Computed values

When silver replacing platinum in hexagonal PdPtSn (space group P-62m, hexagonal) (1 in 9) is calculated with DFT (r2SCAN), the a-axis lattice constant is 7.377 Å, the unit cell dimension c is 3.325 Å, the average nearest-neighbor distance at the 12-coordinate dopant site is 2.948 Å and the per-atom volume change ΔV/V0 is 0.155 %. When indium replacing magnesium in monoclinic MgGa2Se2Te2 (space group C2, monoclinic) (1 in 5) is calculated with DFT (r2SCAN), the a-axis lattice constant is 8.492 Å, the b lattice parameter is 11.20 Å, the unit cell dimension c is 5.985 Å, the average nearest-neighbor distance at the 4-coordinate dopant site is 2.844 Å and the per-atom volume change ΔV/V0 is 1.388 %.